1. crystalline PdCl2 in Pnnm, etch reaction PdCl2(s) + H(Me2amd)(g) → PdCl(Me2amd)(g) + HCl(g) (Me2amd = N,N'-dimethylacetamidinate): r2SCAN+rVV10 total reaction energy per atom removed 2.33 eV
2. elementary step Si2Cl6* → 2 SiCl3* on a tetragonal MoSi2(112) slab with Si termination and 9.7 O/nm² preadsorbed, cell cross-section 1.24 nm^2: RPBE//rev-vdW-DF2 (remark: the surface itself rearranges; the layer rearranges into a lower form than its reference; counts from the reactant's rearranged layer; the top may be too high, as its layer is in a higher form than the reactant's; the search may have missed a lower arrangement of the layer; may include a further rebuilding of the surface; a lower path may have been missed; only an estimate, as no saddle converged; the reactant is unbound in this method, so this means little) activation energy from the adsorbed reactant 2.63 eV
3. H2O2-mediated Y–O bond scission in the Y2O3 model cluster Y(OH)F(H2O)-OY(OH)2(H2O) in water without cleavage of the etchant's O–O bond, pathway with the entering group first bound to the metal, at 1 M etchant with 3 more explicit waters: PBE0-D3(BJ)/SMD//B3LYP-D4 (remark: this method missed its lab check; the change with temperature is unreliable; the metal has fewer neighbors than in many solids, so may react far more easily than its film; the metal may hold too few waters; ωB97M-V's barriers on metals are below measured ones; forms with a further bridge, which can be much lower, were left out) decadic logarithm of the Eyring–Polanyi rate per bond in s⁻¹ at 80 °C with etchant at 1 mol dm⁻³ 8.0
4. gas-phase ion-pair formation e⁻ + ScCl3(PMe3) → ScCl3⁻ + PMe3⁺ + e⁻: r2SCAN-D4//ωB97X-D3(BJ) (remark: not checked against measurements) 0 K thermochemical threshold energy 7.28 eV
5. S atom replacing the N of an N dangling bond backed by two Si, near the Si3N4 interface on polar GaN faces, 2.7 Å inside the a-Si3N4 layer, measured from interface 1 with the Ga-face (0001) of GaN: TASK (remark: one site in one model; a metastable level in HSE06; the glass itself may hold the carrier; the same calculation in HSE06 missed its lab check) thermodynamic charge-state transition energy (+2/+1) from the valence band top of GaN 0.87 eV
6. wurtzite aluminum nitride in P63mc, complex of nitrogen-site oxygen and aluminum-site zirconium, charge -1, spin 1/2, about Cs symmetry, nucleus: N with 3 Al at 1.85 to 1.88 Å and 1 Zr at 2.12 Å, 2.12 Å from the atom with the most spin, mean of 2 alike: PBEsol on HSE06 geometries isotropic ¹⁴N hfcc -0.56 MHz, ¹⁴N dipolar HFCC A_dip (A∥ = A_iso + 2A_dip) 1.42 MHz, ¹⁴N NQCC -0.75 MHz, site spin magnetisation (Voronoi-cell integration) 0.042 electrons
7. TiN(111) terminated by a full NH layer at the next N lattice sites, reaction N-H* + Hf(NEtMe)4 → N-Hf(NEtMe)3* + HNEtMe (first ligand exchange), periodic surface cell, 0.93 nm²: r2SCAN+rVV10 (remark: not checked against measurements) binding energy before reaction (negative if bound) -1.21 eV, reaction energy from separated reactants to separated products -0.87 eV, reaction energy from separated reactants to separated products, best site found -1.66 eV, energy of the adsorbed products relative to the separated reactants, before desorption -0.21 eV
8. the transition state of the gas-phase protolysis Cu(P(CH3)3)Cp + CH3OH → Cu(P(CH3)3)(CH3O) + CpH, singlet path: ωB97X-D3(BJ) bond-breaking Cu···C distance 2.48 angstrom, Cu–C Mayer BO (bond being broken) 0.37, bond-breaking H···O distance 1.39 angstrom, H–O Mayer BO (bond being broken) 0.27, r(Cu–O) for the bond being formed 1.90 angstrom, Mayer bond order of the incipient Cu···O bond 0.58
9. post-reaction adduct of the vapor-phase protonolysis Co(CH2CHCH2)(CO)3 + HN(CH3)2 → Co(N(CH3)2)(CO)3 + CH3CHCH2, spin-zero state: ωB97X-V r_Co–C (bond cleaved in the reaction) 2.13 angstrom, Mayer bond order of the Co–C bond broken in the reaction 1.08, r_H–N (bond cleaved in the reaction) 4.31 angstrom, Mayer bond order of the H–N bond broken in the reaction 0.00, Co-N bond distance (bond that forms during the reaction) 1.98 angstrom, Co-N MBO (bond formed on reaction) 0.76
10. δ-ZnCl2(100), ligand transfer Cl* + Hacac → acac* + HCl, which hands acac to a top Zn atom (originally bonded to 4 Cl), 1.82 nm² cell: HSE06-D3(BJ)//r2SCAN+rVV10 (remark: not checked against measurements) initial-state adsorption energy E_ads (negative values indicate binding) -0.71 eV, ΔE from separated reactants to adsorbed products, prior to desorption 0.59 eV, reaction energy from the separated reactants to the separated products, in the surface's lowest form found 0.45 eV
11. Co(CH2CHCH2)(CO)3 on the Co/Si-terminated (100) surface of CoSi at an initial H coverage of 15.4 atoms nm⁻², cell cross-section 1.56 nm^2: rev-vdW-DF2 (remark: an adsorbed state may be short-lived) net atoms-in-molecules (AIM) charge of the adsorbate -0.61 e, Δφ on adsorption 0.23 eV, highest harmonic vibrational frequency of the adsorbate 3117 cm^-1
12. amorphous gallium-zinc oxide (5:1 Ga:Zn), O atom (of a hydroxyl; neighbours Ga at 1.91 Å (which has 4 O), Ga at 1.94 Å (5 O); H at 0.970 Å; 0.97 Å from the defect) at interstitial H (charge +1; as a hydroxyl; nearest metals Ga at 2.4 Å, Ga at 2.5 Å, Ga at 2.9 Å, Ga at 3.0 Å and Ga at 3.0 Å), smeared by 1 eV, energy axis anchored to the peak position measured for ZnO: r2SCAN with half a core hole (remark: not checked against measurements; a learned potential made the glass) O K-edge absorption cross section at the 1st of 2 peaks 1.39 Mb, cross section at the 2nd of 2 maxima in the O K-edge NEXAFS 0.92 Mb
13. adsorbate-free rutile-type SnO2(110), ordered monolayer of the amine C4H11N (R-NH2 → RNH2*, R = butyl): rev-vdW-DF2 (remark: this kind of calculation missed its lab check; sensitive to the slab's thickness; at one density or more, not every molecule is bonded to the surface) most stable coverage by energy per molecule (among 2.33, 3.11 and 4.66) 2.33 molecules/nm²
14. H loss from CHC* to give C2* and H* on the Si-terminated (10-12) facet of NbSi2 already carrying 11.7 Si adatoms per nm², cell cross-section 1.53 nm^2: r2SCAN+rVV10//rev-vdW-DF2 (remark: the same calculation in rev-vdW-DF2 missed its lab check on clean surfaces' barriers; the surface itself rearranges; the layer has a lower arrangement that the search missed; the barrier may be too high, as the path starts above the reactants' lowest state; a lower path, on which other bonds change too, may exist) activation energy from the adsorbed reactant 2.02 eV
15. monoclinic hafnium oxide in P21/c, complex of hafnium-site lanthanum and hafnium-site tantalum, charge state -1, total spin 1/2, approximate point group C1: HSE06 total spin population on the Hf atoms 0.07 electrons, total spin population on the La atoms 0.00 electrons, total spin population on the O atoms 0.25 electrons, total spin population on the Ta atoms 0.67 electrons
16. F2 adsorbed on hydroxylated wurtzite ZnO(10-10), with 3.0 terminal OH, 3.0 bridging OH and 3.0 H2O per nm², coverage 0.75 per nm², reacted: split into OHF (with OH from the surface, unbound) and F (on Zn), 1 F-F bond opened: RPBE-D3//r2SCAN+rVV10 (remark: not checked against measurements; other products may be lower) reactive adsorption energy relative to the gas-phase molecule (negative = exothermic) -1.95 eV
17. Cu-substituted Mo site at the tetragonal MoSi2(110)–bcc Ta(110) coincidence-lattice interface, areal solute density 1/1.06 nm⁻², commensurate 3:7 surface cells, θ = 24.7°, ε(Ta) = 1.4%, -3.1%: r2SCAN (remark: not checked against measurements; an idealized interface, with no sites tried inside the Ta; the conductor would break within itself first) ΔE_seg (substitutional in bulk MoSi2 → Ta fracture surface, negative means binding) -1.89 eV
18. 4H-silicon carbide in P63mc, complex of carbon-site sulfur and interstitial carbon, C(h) site, total magnetization 0 μ_B (q = +2) and 1 μ_B (q = +1): DD-r2SCAN (remark: it has rearranged away from the named sites; the pair isn't bound at some charges) ΔQ (+2/+1) 3.52 amu^½ Å, largest atom displacement on changing charge state, +2/+1 0.43 angstrom
19. Ge(110) covered by 1 ML H (one per top Ge atom), etch step (*Ge)(*GeH)GeF2 + F(g) → (*GeH)GeF3 + *Ge• (F• breaking the Ge-Ge back bond; once the site has reacted with 1 HF), 1.36 nm^2 surface supercell: RPBE//r2SCAN+rVV10 (remark: not checked against measurements) reaction energy from the separated reactants to the product -3.65 eV
20. interstitial H near the interface of pseudomorphic Ge on Si(001), 6.8 Å on the Si side of interface 1, coordinated by 2 Si at charge +1 and by 1 Si at charge -1: HSE06 (remark: one site in one model; one charge is only metastable; this method missed its lab check; includes rebonding) ΔQ (0/-1) 5.2 amu^½ Å
21. (111) surface of platinum with 25% of its fcc hollows occupied by oxygen in a 2×2 superstructure, C atom (in C9H15Pt; bonded to 3 H and Pt; 5.1 Å above the adsorbate-free surface's top heavy atom) of the adsorbed product of the step Pt(MeCp)Me3 → C9H15Pt* + H* (Pt(MeCp)Me3 dissociates at a C-H bond of the ring's methyl), adsorption density 0.94 nm⁻²: RPBE ΔSCF on r2SCAN+rVV10 geometries (remark: not checked against measurements; the program warned about the relaxation's electronic state; the product may have lower forms; a charge-transfer final state, so the main line may lie higher) C 1s XPS chemical shift vs. C bonded to 3 H and Pt in gas-phase (MeCp)PtMe3 (adsorbate-free surface work function added) 0.17 eV
22. cubic GaAs (gallium arsenide) in F-43m, Al_Ga at the As core of the 90° Shockley partial dislocation, Burgers vector 1/6⟨112⟩, line along ⟨110⟩, glide plane (111), core structure: glide set, with the double-period reconstruction, one defect per 16.0 Å of line: r2SCAN (remark: this method missed its lab check in Si) E_b to the dislocation (E_b > 0 attractive), E_F − E_VBM = 0.2 eV 0.02 eV, E_b to the dislocation (E_b > 0 attractive), E_F − E_VBM = 0.82 eV 0.53 eV
23. Mo atom inserted into amorphous GeS2, q = +3, midgap Fermi level, mean over the most stable site in each supercell: PBEsol on r2SCAN geometries (remark: not checked against measurements; a learned potential made the glass; the guest binds to a flaw of the glass in some cells) insertion energy relative to bulk Mo 2.22 eV, incorporation energy relative to an isolated Mo atom -4.89 eV
24. Cu at the Mo(110)/TaN(0001) coincidence interface with N-terminated WC-type TaN, Mo replaced by a solute atom 3.1 Å from the interface, coverage one solute per 1.05 nm², 15 and 14 surface cells matched, relative rotation 0.4°, TaN strained 1.4% and -0.7%: r2SCAN (remark: not checked against measurements; an idealized interface, with no sites tried inside the TaN) solute segregation energy, referenced to a substitutional site in bulk Mo (negative values favour segregation) -0.44 eV
25. monoclinic zirconia in P21/c, complex of zirconium-site hafnium and hydrogen in an interstitial position, charge +1, atom: Zr with 7 O at 2.04 to 2.25 Å, 2.7 Å from the defect: HSE06 ΔSCF on r2SCAN geometries (remark: such values missed their lab check, which had only other elements) Zr 3d core-level shift relative to the perfect crystal 0.38 eV
26. amorphous Ga-Zn oxide (Ga:Zn = 1:5), O atom (neighbours Ga at 1.83 Å (which has 4 O), Zn at 2.00 Å (4 O), Zn at 2.01 Å (4 O), Zn at 2.30 Å (5 O)), defect-free, quenched sample 1, 1 eV broadening, energy scale calibrated to ZnO's measured peak: r2SCAN with half a core hole (remark: such values missed their lab check; a learned potential made the glass) leading-edge position of the O K-edge XAS at σ_abs = 0.25 Mb 532.14 eV, center of gravity of the O K-edge absorption from 528 to 548 eV 538.72 eV, location of the 1st of 2 maxima in the O K-edge absorption cross-section 536.6 eV, O K-edge XAS peak position (peak 2 of 2) 539.8 eV
27. P21/c monoclinic phase of HfO2 with La dopants at 6.25% of cation sites and charge-neutralizing O vacancies at 1.56% of sites, Hf30La2O63 SQS supercell, one configuration, matched to the polar phase's (111) plane at +2% biaxial strain, own lowest-energy orientation: HSE06 on r2SCAN+rVV10 geometries (remark: not checked against measurements) calculated band gap (counting any defect levels) 5.17 eV
28. Ir(111), with a quarter layer of O in fcc hollows (2×2), band of the skeletal bend at CH bonded to two C and Ru (mixed with the antisymmetric Ru-C stretch of CH bonded to two C and Ru; 2 modes per cell) at the reacting site after the step RuCp2 → Ru(C5H5)* + C5H5*, 1.0 nm² cell: r2SCAN+rVV10 (remark: not checked against measurements; the product may have lower forms) infrared band strength per cell for out-of-plane polarisation 0.2 km/mol
29. amorphous indium-gallium oxide (1:5 In:Ga), In atom (bonded to 5 O; to 4 O without the defect; 3.05 Å from the defect) at an O vacancy (charge +2; the missing O was bonded to 1 In and 2 Ga; nearest metals Ga at 2.4 Å, Ga at 2.6 Å, In at 2.6 Å, In at 3.0 Å and Ga at 3.1 Å): LAK on r2SCAN geometries (remark: such values missed their lab check, which had only other elements; a learned potential made the glass; includes a lasting rearrangement of the glass) ¹¹⁵In C_Q -305 MHz
30. shorted metal-ferroelectric-metal structure of Pca2_1 Hf0.5Zr0.5O2(001) with Ta-terminated TaN(111) as top and bottom electrodes, 8 cation planes thick, ordered alloy, rock-salt TaN strained to fit the film, abrupt single-domain model, polarization counted from cubic fluorite, with 1/2 O added for each outermost cation at its top interface, polarized toward the top interface, at the interface that the polarization points away from: r2SCAN+rVV10 (remark: not checked against measurements; an electrode reconstructed) areal number density of film Hf to electrode Ta contacts 13.9 per nm², shortest contact distance between film Hf and electrode Ta atoms 2.95 angstrom, average Hf(film)–Ta(electrode) contact distance 3.53 angstrom
31. O in-diffusion at Si-terminated TaSi2(10-12), O overlayer of areal density 9.8 nm⁻² (10 atoms per cell), most weakly held atom penetrating from its optimal site on the surface to its optimal site no more than 2.15 Å beneath it, remainder left adsorbed: rev-vdW-DF2 (remark: not checked against measurements; metastable, as a structure with one of the layer's atoms under the surface lies lower; a whole plane shifted sideways, so it may depend on the slab's size) overall energy barrier without zero-point correction 2.26 eV, ZPE correction to the activation energy -0.04 eV, frequency factor at 300 °C 7.9e+12 s⁻¹
32. bare cubic TaN(100), distorted, C atom (bonded to 3 H and Si; one of 3 alike) of intact adsorbed SiMe3(OMe), coverage 0.65 per nm²: r2SCAN ΔSCF on r2SCAN+rVV10 geometries (remark: not checked against measurements; the thin slab distorts; the surface is metastable, as it has a lower form; the slab is probably too thin, so it may be 0.4 eV off; at best metastable, as a reacted form is lower) initial-state part of the C 1s shift (relative to C bonded to 3 H and Si in gaseous SiMe3(OMe), after adding the adsorbate-free surface's work function) 1.19 eV